Computed values

Y8C3Se3S (space group R-3m) was studied in r2SCAN, where its Im ε_inter at ħω = 3 eV equals 5.8 and its Im ε_inter at ħω = 5 eV equals 7.3.
Within r2SCAN, intermetallic LaPd9Sn2 (space group P4/mmm) is found to have an Im ε_inter at ħω = 3 eV of 12 and an Im ε_inter at ħω = 5 eV of 8.3.
Sb3Te2Se2 (space group C2/m) was studied in r2SCAN+rVV10, where its Im ε_inter at ħω = 0.5 eV equals 22, its Im ε_inter at ħω = 0.75 eV equals 13, its Im ε_inter at ħω = 1 eV equals 12, its Im ε_inter at ħω = 1.25 eV equals 20, its Im ε_inter at ħω = 1.5 eV equals 26 and its Im ε_inter at ħω = 2 eV equals 33.
SrCaAgAu (space group Amm2) was studied in r2SCAN, where its Im ε_inter at ħω = 3 eV equals 5.0 and its Im ε_inter at ħω = 5 eV equals 4.0.
Within r2SCAN, Sc3Pt7Si4 (scandium platinum silicide) (space group C2/m) is found to have an Im ε_inter at ħω = 3 eV of 15 and an Im ε_inter at ħω = 5 eV of 9.0.
Within r2SCAN, intermetallic LaZn (space group Pnma) is found to have an Im ε_inter at ħω = 3 eV of 7.6 and an Im ε_inter at ħω = 5 eV of 3.1.
intermetallic Ti3Mo2Ga (space group Cmmm) was studied in r2SCAN, where its Im ε_inter at ħω = 0.5 eV equals 105, its Im ε_inter at ħω = 0.75 eV equals 59, its Im ε_inter at ħω = 1 eV equals 36, its Im ε_inter at ħω = 1.25 eV equals 31, its Im ε_inter at ħω = 1.5 eV equals 33 and its Im ε_inter at ħω = 2 eV equals 30.
Within r2SCAN, L12 Pd3Mn is found to have an Im ε_inter at ħω = 0.5 eV of 110, an Im ε_inter at ħω = 0.75 eV of 68, an Im ε_inter at ħω = 1 eV of 40, an Im ε_inter at ħω = 1.25 eV of 28, an Im ε_inter at ħω = 1.5 eV of 26 and an Im ε_inter at ħω = 2 eV of 20.
Within r2SCAN, Ca2Ir5B4 (calcium iridium boride) (space group Fmmm) is found to have an Im ε_inter at ħω = 3 eV of 12 and an Im ε_inter at ħω = 5 eV of 7.8.
Within r2SCAN, Ag2IrO5 (silver iridium oxide) (space group C2/c) is found to have an Im ε_inter at ħω = 3 eV of 3.3 and an Im ε_inter at ħω = 5 eV of 2.9.
Within r2SCAN, La4RhPt3 (space group Pmm2) is found to have an Im ε_inter at ħω = 0.5 eV of 38, an Im ε_inter at ħω = 0.75 eV of 22, an Im ε_inter at ħω = 1 eV of 13, an Im ε_inter at ħω = 1.25 eV of 15, an Im ε_inter at ħω = 1.5 eV of 13 and an Im ε_inter at ħω = 2 eV of 19.
Within r2SCAN, NiThPH (space group P4/nmm) is found to have an Im ε_inter at ħω = 0.5 eV of 14, an Im ε_inter at ħω = 0.75 eV of 8.7, an Im ε_inter at ħω = 1 eV of 12, an Im ε_inter at ħω = 1.25 eV of 27, an Im ε_inter at ħω = 1.5 eV of 32 and an Im ε_inter at ħω = 2 eV of 24.
Within r2SCAN, Ti2NiGa (space group P4/mmm) is found to have an Im ε_inter at ħω = 0.5 eV of 59, an Im ε_inter at ħω = 0.75 eV of 34, an Im ε_inter at ħω = 1 eV of 35, an Im ε_inter at ħω = 1.25 eV of 25, an Im ε_inter at ħω = 1.5 eV of 23 and an Im ε_inter at ħω = 2 eV of 20.
Sr2Cu4Sn3Ge (strontium copper tin germanide) (space group P-4m2) was studied in r2SCAN, where its Im ε_inter at ħω = 0.5 eV equals 56, its Im ε_inter at ħω = 0.75 eV equals 29, its Im ε_inter at ħω = 1 eV equals 26, its Im ε_inter at ħω = 1.25 eV equals 20, its Im ε_inter at ħω = 1.5 eV equals 14 and its Im ε_inter at ħω = 2 eV equals 7.8.
Within r2SCAN, intermetallic CaMgAg2 (space group P4/mmm) is found to have an Im ε_inter at ħω = 3 eV of 2.9 and an Im ε_inter at ħω = 5 eV of 2.7.
intermetallic MgIn2Sn5 (space group Imm2) was studied in r2SCAN, where its Im ε_inter at ħω = 0.5 eV equals 250, its Im ε_inter at ħω = 0.75 eV equals 119, its Im ε_inter at ħω = 1 eV equals 74, its Im ε_inter at ħω = 1.25 eV equals 59, its Im ε_inter at ħω = 1.5 eV equals 42 and its Im ε_inter at ħω = 2 eV equals 21.
Within r2SCAN, BaPdZnSi2 (space group I-4m2) is found to have an Im ε_inter at ħω = 3 eV of 12 and an Im ε_inter at ħω = 5 eV of 6.4.
Within r2SCAN, intermetallic Ca2Ag (space group C2/m) is found to have an Im ε_inter at ħω = 0.5 eV of 80, an Im ε_inter at ħω = 0.75 eV of 49, an Im ε_inter at ħω = 1 eV of 26, an Im ε_inter at ħω = 1.25 eV of 13, an Im ε_inter at ħω = 1.5 eV of 9.8 and an Im ε_inter at ħω = 2 eV of 4.6.
Within r2SCAN, ytterbium nickel borocarbide (YbNi2B2C) (space group I4/mmm) is found to have an Im ε_inter at ħω = 0.5 eV of 67, an Im ε_inter at ħω = 0.75 eV of 54, an Im ε_inter at ħω = 1 eV of 34, an Im ε_inter at ħω = 1.25 eV of 27, an Im ε_inter at ħω = 1.5 eV of 25 and an Im ε_inter at ħω = 2 eV of 19.
Within r2SCAN, intermetallic Mg2NiSn2 (space group I4_1/amd) is found to have an Im ε_inter at ħω = 3 eV of 12 and an Im ε_inter at ħω = 5 eV of 4.5.
intermetallic YAl (space group Pbcm) was studied in r2SCAN, where its Im ε_inter at ħω = 0.5 eV equals 62, its Im ε_inter at ħω = 0.75 eV equals 43, its Im ε_inter at ħω = 1 eV equals 42, its Im ε_inter at ħω = 1.25 eV equals 32, its Im ε_inter at ħω = 1.5 eV equals 30 and its Im ε_inter at ħω = 2 eV equals 18.
Within r2SCAN, intermetallic SrNiSn2 (space group Pnma) is found to have an Im ε_inter at ħω = 0.5 eV of 73, an Im ε_inter at ħω = 0.75 eV of 50, an Im ε_inter at ħω = 1 eV of 30, an Im ε_inter at ħω = 1.25 eV of 19, an Im ε_inter at ħω = 1.5 eV of 14 and an Im ε_inter at ħω = 2 eV of 12.
intermetallic Pd2Ag3Au4 (space group C2/m) was studied in r2SCAN, where its Im ε_inter at ħω = 0.5 eV equals 83, its Im ε_inter at ħω = 0.75 eV equals 20, its Im ε_inter at ħω = 1 eV equals 9.7, its Im ε_inter at ħω = 1.25 eV equals 8.7, its Im ε_inter at ħω = 1.5 eV equals 12 and its Im ε_inter at ħω = 2 eV equals 11.
Within r2SCAN+rVV10, La6NTe5 (space group C2/m) is found to have an Im ε_inter at ħω = 0.5 eV of 21, an Im ε_inter at ħω = 0.75 eV of 25, an Im ε_inter at ħω = 1 eV of 13, an Im ε_inter at ħω = 1.25 eV of 6.2, an Im ε_inter at ħω = 1.5 eV of 3.5 and an Im ε_inter at ħω = 2 eV of 2.6.
TaW3 (space group Cmmm) was studied in r2SCAN, where its Im ε_inter at ħω = 0.5 eV equals 58, its Im ε_inter at ħω = 0.75 eV equals 36, its Im ε_inter at ħω = 1 eV equals 35, its Im ε_inter at ħω = 1.25 eV equals 34, its Im ε_inter at ħω = 1.5 eV equals 31 and its Im ε_inter at ħω = 2 eV equals 24.
intermetallic YCu6In6 (space group Immm) was studied in r2SCAN, where its Im ε_inter at ħω = 3 eV equals 15 and its Im ε_inter at ħω = 5 eV equals 5.7.
LaNiIr2 (space group R-3m) was studied in r2SCAN, where its Im ε_inter at ħω = 0.5 eV equals 77, its Im ε_inter at ħω = 0.75 eV equals 61, its Im ε_inter at ħω = 1 eV equals 58, its Im ε_inter at ħω = 1.25 eV equals 54, its Im ε_inter at ħω = 1.5 eV equals 46 and its Im ε_inter at ħω = 2 eV equals 31.
intermetallic SrCa3Ir (space group C2/m) was studied in r2SCAN, where its Im ε_inter at ħω = 3 eV equals 5.7 and its Im ε_inter at ħω = 5 eV equals 3.3.
Within r2SCAN, LaNi5In7 (space group Imm2) is found to have an Im ε_inter at ħω = 0.5 eV of 84, an Im ε_inter at ħω = 0.75 eV of 54, an Im ε_inter at ħω = 1 eV of 40, an Im ε_inter at ħω = 1.25 eV of 28, an Im ε_inter at ħω = 1.5 eV of 23 and an Im ε_inter at ħω = 2 eV of 18.
Within r2SCAN, Pt6AgSb (platinum silver antimonide) (space group Fm-3m) is found to have an Im ε_inter at ħω = 0.5 eV of 48, an Im ε_inter at ħω = 0.75 eV of 55, an Im ε_inter at ħω = 1 eV of 53, an Im ε_inter at ħω = 1.25 eV of 41, an Im ε_inter at ħω = 1.5 eV of 37 and an Im ε_inter at ħω = 2 eV of 25.
Within r2SCAN, intermetallic SrPd2Ag10 (space group Fmmm) is found to have an Im ε_inter at ħω = 3 eV of 5.5 and an Im ε_inter at ħω = 5 eV of 3.7.
Within r2SCAN, La2NiGa6 (space group Fm-3m) is found to have an Im ε_inter at ħω = 0.5 eV of 52, an Im ε_inter at ħω = 0.75 eV of 38, an Im ε_inter at ħω = 1 eV of 36, an Im ε_inter at ħω = 1.25 eV of 37, an Im ε_inter at ħω = 1.5 eV of 29 and an Im ε_inter at ħω = 2 eV of 26.